First-principles data

Calculations on the band of the Si-O stretch of OH bonded to Hf and Si (one mode per cell) at the reacting site before the step O-HfCl3* + NH3 → O-HfCl2(NH2)* + HCl (earlier: HfCl4 binds at O-H and loses Cl as HCl) on α-cristobalite SiO₂(101) surface with 4.9 single silanol groups per nm² (1.6 nm² per periodic cell) with r²SCAN+rVV10 (remark: not checked against measurements; less sure, as it couples to atoms that were held) yield an IR intensity per cell from the dynamic dipole normal to the surface of 40 km/mol.
With rev-vdW-DF2, we obtain for the band of the N-C stretch of CH3 bonded to N (one mode per cell) at the reacting site after the step Si-H* + Hf(NEtMe)4 → Si-NEtMe* + HfH(NEtMe)3 on H–Si(100)(2×1) with one Si–H bond per dimer atom (1.2 nm² per periodic cell) (remark: not checked against measurements; the product may have lower forms) an IR intensity per cell from the dynamic dipole normal to the surface of 21 km/mol.
With DFT-PBEsol, we obtain for the band of the twist of NH2 bonded to Hf and Si (mixed with the wag of NH2 bonded to Hf and Si; 2 modes per cell) at the reacting site after the step N-H* + HfCl4 → N-HfCl3* + HCl on β-Si₃N₄(0001) (NH₂: 6.0 nm⁻², NH: 6.0 nm⁻²) (1.5 nm² per periodic cell) (remark: not checked against measurements; the product may have lower forms) an IR intensity per cell from the dynamic dipole normal to the surface of 28 km/mol.
With DFT-PBEsol, we obtain for the band of the Ga-O stretch of OH bonded to two Ga (the higher in wavenumber of 2 such; one mode per cell) at the reacting site after the step O-GaMe2* + H2O → O-GaMe(OH)* + CH4 (earlier: GaMe3 binds at O-H and loses Me as CH4) on a-InGaZnO₄ (6.9 OH/nm²) (1.2 nm² per periodic cell) (remark: not checked against measurements; one small patch, and a learned potential made the glass; the product may have lower forms; rough, from few k-points) an IR intensity per cell summed over both in-plane directions of 78 km/mol.